DFT results

compound; space group; system; method; remark; result
Si4H8N2S2; C2/c, #15; (100) plane strained biaxially by -3%, remaining dimensions unchanged; rVV10; -; computed lowest direct bandgap 3.281 eV
Ti6CoPt; I4/mmm, #139; -; DFT-r2SCAN; -; D(E) averaged from about 0.2 eV below to about 0.2 eV above EF 1.126 states/eV per atom
Ni6Al5Ge; Cmmm; -; MACE-MPA-0 (machine-learned potential); -; bulk modulus B0 166 GPa
InNbH5; Imma, #74; -; DFT-HSE06; -; computed band gap 0.0 eV
MoTi4N5; I4/mmm, #139; -; SevenNet-0 (machine-learned potential); -; lowest zone-center optical phonon frequency (negative if imaginary) 52.80 cm⁻¹
Ba2CuWO6; I4/mmm; -; DFT-HSE06; -; highest spin magnetic moment among all atomic sites 0.774 μB
C10H8Cl2CuI2N2; P-1; +1.5% uniaxial strain along [100]; optB88-vdW; doubtful; me* 3.08 m_e
CaGa2SSe3; P1, #1; -; DFT-r2SCAN; -; orientationally averaged effective hole mass (harmonic average) 1.077 m_e
ordered Ca2Cu2Te0.5S0.5Se2; P-1, #2; -; MACE-MPA-0 (machine-learned potential); -; formation energy -1.1 eV atom⁻¹
Nb4Mo2Co7; R3m, #160; -; DFT-PBEsol; -; "unit cell dimension a 4.766 Å; lattice constant c 25.49 Å; ρ 9.694 g/cc; average nearest-neighbor distance 2.476 Å; shortest bond length from Nb to its first coordination sphere 2.552 Å; maximum distance from Nb to its first-shell neighbors 3.048 Å"
KAlTe2; P42/m; +3% biaxial strain in the (001) plane; mBJ; -; me* 1.26 m_e
GaB3N4; Imm2; at 2 GPa; rev-vdW-DF2; -; me* 0.48 m_e
FeCu7; Fm-3m, #225; -; DFT-PBEsol; not the ground state; average volume per atom 11 A^3/atom
ordered Ge1.5Si0.5C; Cm, #8; -; GFN1-xTB (tight binding); -; "D(E) averaged from about 0.2 eV below to about 0.2 eV above EF 0.065 states/eV per atom; G_Hill 57.47 GPa; Hill-averaged Young's modulus 146.9 GPa; ν_VRH 0.278; vL (polycrystal) 6.306 km/s; transverse acoustic velocity vT in polycrystalline form 3.497 km/s"
C2Cl16Si6; P-1; -; DD-RSH-CAM; -; computed lowest direct bandgap 7.931 eV
AlSiO3; P-31m, #162; [1-100] axis strained uniaxially by -2%; DFT-PBEsol; -; average volume per atom 11 A^3/atom
Ba4Bi2S; I4/mmm, #139; at 3 GPa; DFT-PBEsol; -; average volume per atom 40 A^3/atom
BaFeNO5; Cm, #8; -; PBE+U; -; net magnetic moment μ 0.6 Bohr magnetons per atom
VWCN; P3m1; -; DFT-PBEsol; -; formation energy -0.5 eV atom⁻¹
Ti4NiAg; P4/mmm, #123; -; PET-OMat-S (machine-learned potential); -; lowest zone-center optical phonon frequency (negative if imaginary) 90.94 cm⁻¹
Cd6PbS3Te4; R3m, #160; -; optB88-vdW; doubtful: it includes the strain energy of another functional's geometry; formation energy -0.5 eV atom⁻¹
CdSnBr6; P-3; -; HSE03; doubtful: it includes the strain energy of another functional's geometry; relative energy E_rel (reference: R-3 ordering) -11.67 meV per atom
Cu2ZnGeS2Te2; C2, #5; (001) in-plane biaxial strain of +1.2%; SevenNet-l3i5+D3(BJ) (machine-learned potential); -; average volume per atom 22 A^3/atom
Ni3Cu5; P4mm, #99; [110] axis strained uniaxially by -1%; DFT-r2SCAN; -; average volume per atom 11 A^3/atom
Sc4Ru; R-3m, #166; -; DFT-PBEsol; -; computed band gap 0.0 eV
ReNiSn; P4/nmm, #129; -; PET-OMat-S (machine-learned potential); -; average volume per atom 17 A^3/atom
GaAlBSb3; Cm, #8; -; SevenNet-0 (machine-learned potential); -; bulk modulus B0 55 GPa
Cu4TeSeS6; P1; -; DFT-PBEsol; doubtful: it relaxed to a cell whose proportions differ from the given one's by over 8%; average volume per atom 19 A^3/atom
AgBiSb2Te4; Pmmm, #47; -; MACE-MPA-0 (machine-learned potential); -; relative energy E_rel (reference: I4/mmm ordering) -7.765 meV per atom
In3Bi6SbAs2; C2/m, #12; -; DFT-r2SCAN; -; average volume per atom 30 A^3/atom
HfPt2Se6; C2/m, #12; lattice fixed to that of TiPt2Se6; HSE06+D3(BJ); -; computed band gap 0.7 eV
KSrSb; P63/mmc, #194; -; PBEsol+D3; -; computed lowest direct bandgap 0.564 eV